Simulation summary

## Li₃Gd(BO₃)₂ [P2₁/c]
r2SCAN results
rms vibrational amplitude of lithium along a single axis at T = 298 K: 0.108 Å
rms vibrational amplitude of gadolinium along a single axis at T = 298 K: 0.071 Å
rms vibrational amplitude of boron along a single axis at T = 298 K: 0.078 Å
rms vibrational amplitude of oxygen along a single axis at T = 298 K: 0.089 Å

## BaYAgTe2S [Cmcm]
r²SCAN+rVV10 results
rms vibrational amplitude of silver along a single axis at T = 298 K: 0.126 Å
rms vibrational amplitude of barium along a single axis at T = 298 K: 0.105 Å
rms vibrational amplitude of yttrium along a single axis at T = 298 K: 0.096 Å
rms vibrational amplitude of tellurium along a single axis at T = 298 K: 0.097 Å
rms vibrational amplitude of sulfur along a single axis at T = 298 K: 0.100 Å

## Fe₂Al₉ [P2₁/c]
r2SCAN results
rms vibrational amplitude of iron along a single axis at T = 298 K: 0.063 Å
rms vibrational amplitude of aluminum along a single axis at T = 298 K: 0.095 Å

## zincblende beryllia
r2SCAN results
rms vibrational amplitude of beryllium along a single axis at T = 298 K: 0.063 Å
rms vibrational amplitude of oxygen along a single axis at T = 298 K: 0.055 Å

## 21H-silicon carbide
r2SCAN results
rms vibrational amplitude of silicon along a single axis at T = 298 K: 0.050 Å
rms vibrational amplitude of carbon along a single axis at T = 298 K: 0.054 Å

## BaCu₂(AsO₄)₂ [P2₁/c]
r2SCAN results
rms vibrational amplitude of barium along a single axis at T = 298 K: 0.109 Å
rms vibrational amplitude of copper along a single axis at T = 298 K: 0.101 Å
rms vibrational amplitude of arsenic along a single axis at T = 298 K: 0.078 Å
rms vibrational amplitude of oxygen along a single axis at T = 298 K: 0.109 Å

## hexagonal barium bromide
r²SCAN+rVV10 results
rms vibrational amplitude of barium along a single axis at T = 298 K: 0.129 Å
rms vibrational amplitude of bromine along a single axis at T = 298 K: 0.138 Å

## VSb₃(PO₄)₆ [P1]
r²SCAN+U results
rms vibrational amplitude of vanadium along a single axis at T = 298 K: 0.067 Å
rms vibrational amplitude of antimony along a single axis at T = 298 K: 0.062 Å
rms vibrational amplitude of phosphorus along a single axis at T = 298 K: 0.067 Å
rms vibrational amplitude of oxygen along a single axis at T = 298 K: 0.100 Å

## MgZnS₂ [I-42d]
r2SCAN results
rms vibrational amplitude of magnesium along a single axis at T = 298 K: 0.107 Å
rms vibrational amplitude of zinc along a single axis at T = 298 K: 0.107 Å
rms vibrational amplitude of sulfur along a single axis at T = 298 K: 0.097 Å

## NbNiSi [Pnma]
r2SCAN results
rms vibrational amplitude of niobium along a single axis at T = 298 K: 0.058 Å
rms vibrational amplitude of nickel along a single axis at T = 298 K: 0.068 Å
rms vibrational amplitude of silicon along a single axis at T = 298 K: 0.064 Å

## yttrium(III) sulfide [Pnma]
r2SCAN results
rms vibrational amplitude of yttrium along a single axis at T = 298 K: 0.080 Å
rms vibrational amplitude of sulfur along a single axis at T = 298 K: 0.083 Å

## ABBF [R3]
r²SCAN+rVV10 results
rms vibrational amplitude of nitrogen along a single axis at T = 298 K: 0.132 Å
rms vibrational amplitude of hydrogen along a single axis at T = 298 K: 0.219 Å
rms vibrational amplitude of beryllium along a single axis at T = 298 K: 0.093 Å
rms vibrational amplitude of boron along a single axis at T = 298 K: 0.084 Å
rms vibrational amplitude of oxygen along a single axis at T = 298 K: 0.101 Å
rms vibrational amplitude of fluorine along a single axis at T = 298 K: 0.131 Å

## Ba₃CoScO₆ [R-3c]
r²SCAN+U results
rms vibrational amplitude of barium along a single axis at T = 298 K: 0.076 Å
rms vibrational amplitude of cobalt along a single axis at T = 298 K: 0.060 Å
rms vibrational amplitude of scandium along a single axis at T = 298 K: 0.064 Å
rms vibrational amplitude of oxygen along a single axis at T = 298 K: 0.080 Å

## SrLaAsSe [R3m]
r²SCAN+rVV10 results
rms vibrational amplitude of strontium along a single axis at T = 298 K: 0.093 Å
rms vibrational amplitude of lanthanum along a single axis at T = 298 K: 0.084 Å
rms vibrational amplitude of arsenic along a single axis at T = 298 K: 0.088 Å
rms vibrational amplitude of selenium along a single axis at T = 298 K: 0.093 Å

## MnSn₂Te₄ [C2/m]
r²SCAN+rVV10 results
rms vibrational amplitude of manganese along a single axis at T = 298 K: 0.137 Å
rms vibrational amplitude of tin along a single axis at T = 298 K: 0.135 Å
rms vibrational amplitude of tellurium along a single axis at T = 298 K: 0.123 Å

## zirconium molybdate [Pmn2₁]
r2SCAN results
rms vibrational amplitude of zirconium along a single axis at T = 298 K: 0.087 Å
rms vibrational amplitude of molybdenum along a single axis at T = 298 K: 0.100 Å
rms vibrational amplitude of oxygen along a single axis at T = 298 K: 0.147 Å

## TiGeMoO₆ [P-31c]
r²SCAN+U results
rms vibrational amplitude of titanium along a single axis at T = 298 K: 0.070 Å
rms vibrational amplitude of germanium along a single axis at T = 298 K: 0.060 Å
rms vibrational amplitude of molybdenum along a single axis at T = 298 K: 0.054 Å
rms vibrational amplitude of oxygen along a single axis at T = 298 K: 0.071 Å

## leningradite (PbCu₃V₂O₈Cl₂)
r2SCAN results
rms vibrational amplitude of lead along a single axis at T = 298 K: 0.120 Å
rms vibrational amplitude of copper along a single axis at T = 298 K: 0.093 Å
rms vibrational amplitude of vanadium along a single axis at T = 298 K: 0.073 Å
rms vibrational amplitude of oxygen along a single axis at T = 298 K: 0.098 Å
rms vibrational amplitude of chlorine along a single axis at T = 298 K: 0.125 Å

## Tl₂MnF₅·H₂O [Cmcm]
r²SCAN+U+rVV10 results
rms vibrational amplitude of thallium along a single axis at T = 298 K: 0.151 Å
rms vibrational amplitude of manganese along a single axis at T = 298 K: 0.111 Å
rms vibrational amplitude of oxygen along a single axis at T = 298 K: 0.164 Å
rms vibrational amplitude of hydrogen along a single axis at T = 298 K: 0.193 Å
rms vibrational amplitude of fluorine along a single axis at T = 298 K: 0.157 Å

## C4H4BrCsN2O3 [P21/c]
r²SCAN+rVV10 results
rms vibrational amplitude of cesium along a single axis at T = 298 K: 0.160 Å
rms vibrational amplitude of carbon along a single axis at T = 298 K: 0.153 Å
rms vibrational amplitude of oxygen along a single axis at T = 298 K: 0.182 Å
rms vibrational amplitude of nitrogen along a single axis at T = 298 K: 0.159 Å
rms vibrational amplitude of hydrogen along a single axis at T = 298 K: 0.213 Å
rms vibrational amplitude of bromine along a single axis at T = 298 K: 0.167 Å

## KNdGeS4 [P21]
r²SCAN+rVV10 results
rms vibrational amplitude of potassium along a single axis at T = 298 K: 0.165 Å
rms vibrational amplitude of neodymium along a single axis at T = 298 K: 0.107 Å
rms vibrational amplitude of germanium along a single axis at T = 298 K: 0.105 Å
rms vibrational amplitude of sulfur along a single axis at T = 298 K: 0.121 Å

## M-erbium tantalate
r2SCAN results
rms vibrational amplitude of erbium along a single axis at T = 298 K: 0.061 Å
rms vibrational amplitude of tantalum along a single axis at T = 298 K: 0.056 Å
rms vibrational amplitude of oxygen along a single axis at T = 298 K: 0.076 Å

## Mn₂VS₆ [C2/m]
r²SCAN+rVV10 results
rms vibrational amplitude of manganese along a single axis at T = 298 K: 0.087 Å
rms vibrational amplitude of vanadium along a single axis at T = 298 K: 0.117 Å
rms vibrational amplitude of sulfur along a single axis at T = 298 K: 0.092 Å

## Ru₂O₃F₃ [R-3]
r2SCAN results
rms vibrational amplitude of ruthenium along a single axis at T = 298 K: 0.060 Å
rms vibrational amplitude of oxygen along a single axis at T = 298 K: 0.088 Å
rms vibrational amplitude of fluorine along a single axis at T = 298 K: 0.098 Å